Computed values

At the PBE level, monoclinic HfTiO4 (hafnium titanate) in P21/m, #11 shows a crystallographic density Dx of 6.772 g/cm3, a nearest-neighbor distance averaged over all atoms of 1.912 Å, a cell length a of 6.078 Å, a cell parameter along the b axis of 3.637 Å, a c of 6.939 Å and a conventional unit-cell parameter β of 111.8 °. Experiment gives HfTiO4 (Pbcn) a density of 7.21 g/cm³.

At the PBEsol level, BAlAsBi in P3m1 shows a crystallographic density Dx of 6.630 g/cm3, a nearest-neighbor distance averaged over all atoms of 2.278 Å, a cell length a of 3.339 Å, a c of 8.345 Å and a mean bond length between the Bi site and its 4 nearest neighbours of 3.088 Å.

At the PBE level, rhombohedral ScBiAl2O6 in R3, #146 shows a crystallographic density Dx of 6.251 g/cm3, a nearest-neighbor distance averaged over all atoms of 1.972 Å, a cell length a of 5.273 Å, a c of 13.37 Å and a d_avg (Al site to first-shell neighbours) of 1.927 Å.

At the PBE level, Al3Zn in Pm-3m shows a crystallographic density Dx of 3.738 g/cm3, a nearest-neighbor distance averaged over all atoms of 2.843 Å, a cell length a of 4.021 Å and a mean bond length between the Al site and its 12 nearest neighbours of 2.843 Å.